[GGA-PBEsol] TiMoRu2 [P4/mmm, No. 123]: ΔH_f = -0.26 eV per atom
[DFT-LDA] TiMoSe2Te2 [P3m1, No. 156] (remark: doubtful: it includes the strain energy of another functional's geometry): ΔH_f = -0.64 eV per atom
[rev-vdW-DF2] Ge2Sc2O5 [P-3m1, No. 164]: ΔH_f = -2.34 eV per atom
[GGA-PBEsol] YRu2 [P6_3/mmc, No. 194]: ΔH_f = -0.27 eV per atom
[GGA-PBE] BaSrTi2O6 [P4/mmm] (remark: doubtful): ΔH_f = -3.11 eV per atom
[rev-vdW-DF2] NbWSe2Te2 [P-6m2, No. 187]: ΔH_f = -0.47 eV per atom
[SevenNet-l3i5 (machine-learned potential)] Sn4TaGe3 [P3m1, No. 156]: ΔH_f = 0.40 eV per atom
[PBE+U] Pb5V4SnO15 [Cm, No. 8]: ΔH_f = -2.05 eV per atom